Compound & Symmetry & System & Theory & Remark & Result \\
\hline
VMnMgP2O8F2 & P-1, triclinic & - & DFT-HSE06 & - & calculated highest occupied to lowest unoccupied eigenvalue gap 0.490 eV; largest atomic spin magnetic moment 3.920 μB \\
GaRuSr4O8 & Cmmm, orthorhombic & - & DFT (LDA) & not the ground state & calculated highest occupied to lowest unoccupied eigenvalue gap 0.037 eV \\
Ir3In7 & Im-3m & Cu substituting for Ir, 1 in 12 & DFT-PBEsol & - & calculated highest occupied to lowest unoccupied eigenvalue gap 0.000 eV \\
RuLaBa2O6 & P-1, triclinic & magnesium atom occupying a lanthanum lattice site, on 1 of 4 sublattice sites & N12 & not the ground state & calculated highest occupied to lowest unoccupied eigenvalue gap 0.000 eV \\
SrCaSn & P31m & - & DFT-r2SCAN & - & calculated highest occupied to lowest unoccupied eigenvalue gap 0.161 eV \\
Bi2O2Se & I4/mmm, tetragonal & zinc atom occupying a bismuth lattice site, on 1 of 10 sublattice sites & DFT-r2SCAN & - & calculated highest occupied to lowest unoccupied eigenvalue gap 0.000 eV \\
Rb3RhF6 & P-1 & neutral Rb vacancy (6-fold site), 30-atom cell & DD-RSH-CAM & - & calculated highest occupied to lowest unoccupied eigenvalue gap 3.942 eV; net μ_spin per cell 1 μB; largest atomic spin magnetic moment 0.828 μB \\
Sn4Pd11Ta & Amm2, orthorhombic & small pair separation & DFT-HSE06 & - & calculated highest occupied to lowest unoccupied eigenvalue gap 0.000 eV \\
AgAuS4 & P2/c, monoclinic & neutral silver antisite on the gold site, supercell of 24 atoms & DD-r²SCANH & - & calculated highest occupied to lowest unoccupied eigenvalue gap 0.430 eV \\
OsNbSb & F-43m, cubic & neutral osmium antisite on the antimony site, supercell of 24 atoms & DFT-HSE06 & doubtful: the moment doesn't fit the electron count, so bands are partly filled on this k-mesh & calculated highest occupied to lowest unoccupied eigenvalue gap 0.000 eV; net μ_spin per cell 1.25 μB; largest atomic spin magnetic moment 0.709 μB \\
PdRb2F3Br & Amm2, orthorhombic & - & DD-r²SCANH & - & calculated highest occupied to lowest unoccupied eigenvalue gap 5.104 eV \\
montroydite (HgO) & - & bismuth atom occupying a mercury lattice site, 25% Bi doping & DFT (LDA) & - & calculated highest occupied to lowest unoccupied eigenvalue gap 0.000 eV \\
ordered Cd0.75Zn0.25O & Pmn21, orthorhombic & gold atom occupying a cadmium lattice site (site 1 of 2), on 1 of 12 sublattice sites & DFT-r2SCAN & - & calculated highest occupied to lowest unoccupied eigenvalue gap 0.170 eV \\
TaP & I41md, tetragonal & neutral carbon in an interstitial position, supercell of 36 atoms & DFT-HSE06 & - & calculated highest occupied to lowest unoccupied eigenvalue gap 0.000 eV \\
HgGa2Se3Te & P1 & neutral Ga vacancy (site 2 of 2), 35-atom cell & DFT-PBEsol & - & calculated highest occupied to lowest unoccupied eigenvalue gap 0.057 eV \\
MnB2TiO6 & R-3 & neutral Ti-on-Mn antisite, 40-atom cell & r²SCAN+rVV10 & doubtful: the run may have ended in a false, metastable or unconverged electronic or spin state & calculated highest occupied to lowest unoccupied eigenvalue gap 0.000 eV \\
RhAgF4 & P21/c, monoclinic & neutral rhodium vacancy defect, supercell of 24 atoms & DFT-r2SCAN & - & calculated highest occupied to lowest unoccupied eigenvalue gap 0.000 eV \\
AuMgF5 & P-1, triclinic & neutral gold vacancy defect, supercell of 28 atoms & DSH & - & calculated highest occupied to lowest unoccupied eigenvalue gap 5.882 eV; net μ_spin per cell 1 μB; largest atomic spin magnetic moment 0.824 μB \\
HfS3 & P21/m, monoclinic & iridium atom occupying a hafnium lattice site, 25% Ir doping & DD-PBE0 & - & calculated highest occupied to lowest unoccupied eigenvalue gap 1.001 eV; net μ_spin per cell 1 μB; largest atomic spin magnetic moment 0.384 μB \\
VLa2MgO6 & R-3, rhombohedral & neutral magnesium antisite on the lanthanum site, supercell of 30 atoms & DFT-HSE06 & - & calculated highest occupied to lowest unoccupied eigenvalue gap 1.988 eV; net μ_spin per cell 2 μB; largest atomic spin magnetic moment 0.944 μB \\
layered hexagonal MoMgN2 & - & lutetium atom occupying a molybdenum lattice site, on 1 of 8 sublattice sites & mTASK & - & calculated highest occupied to lowest unoccupied eigenvalue gap 0.000 eV \\
Be4RbAs3 & P4/mmm, tetragonal & neutral beryllium vacancy defect, supercell of 32 atoms & DFT-r2SCAN & - & calculated highest occupied to lowest unoccupied eigenvalue gap 0.000 eV \\
Sn5Ge4Si3 & Pm, monoclinic & - & r²SCAN+rVV10+SOC & - & calculated highest occupied to lowest unoccupied eigenvalue gap 0.000 eV \\
CsAgTeS3 & P21/c & Cd substituting for Ag, 1 in 4 & TASK & - & calculated highest occupied to lowest unoccupied eigenvalue gap 0.000 eV \\
zinc blende HgSe & - & tantalum atom occupying a mercury lattice site, on 1 of 16 sublattice sites & DFT-HSE06 & doubtful: the moment doesn't fit the electron count, so bands are partly filled on this k-mesh & calculated highest occupied to lowest unoccupied eigenvalue gap 0.000 eV; net μ_spin per cell 2.75 μB; largest atomic spin magnetic moment 1.096 μB \\
rhombohedral BiFeO3 & R3c & Si substituting for Fe, 1 in 6 & HISS & - & calculated highest occupied to lowest unoccupied eigenvalue gap 2.489 eV; net μ_spin per cell 4 μB; largest atomic spin magnetic moment 4.196 μB \\
CuPN2 & I-42d, tetragonal & platinum atom occupying a phosphorus lattice site, on 1 of 8 sublattice sites & LC-ωPBE & - & calculated highest occupied to lowest unoccupied eigenvalue gap 4.935 eV; net μ_spin per cell 1 μB; largest atomic spin magnetic moment 0.253 μB \\
FeBaS2O8 & P-3, trigonal & neutral oxygen vacancy defect (4-fold site), supercell of 36 atoms & HISS & - & calculated highest occupied to lowest unoccupied eigenvalue gap 5.712 eV; net μ_spin per cell 12 μB; largest atomic spin magnetic moment 3.608 μB \\
RaB2SnO6 & R-3, rhombohedral & neutral boron self-interstitial, supercell of 40 atoms & DFT-r2SCAN & doubtful: the cell's symmetry or starting geometry may have kept it from a lower structure & calculated highest occupied to lowest unoccupied eigenvalue gap 0.000 eV \\
VCsCl6 & F-43m, cubic & selenium atom occupying a chlorine lattice site, on 1 of 24 sublattice sites & DFT-HSE06 & - & calculated highest occupied to lowest unoccupied eigenvalue gap 1.001 eV; net μ_spin per cell 1 μB; largest atomic spin magnetic moment 1.043 μB \\
Pd3MgO6 & Cmmm, orthorhombic & lithium atom occupying a magnesium lattice site, on 1 of 4 sublattice sites & DFT-PBEsol & - & calculated highest occupied to lowest unoccupied eigenvalue gap 0.000 eV \\
β-GaSe & - & ruthenium atom occupying a gallium lattice site, on 1 of 16 sublattice sites & DFT-PBEsol & doubtful: the moment doesn't fit the electron count, so bands are partly filled on this k-mesh & calculated highest occupied to lowest unoccupied eigenvalue gap 0.000 eV \\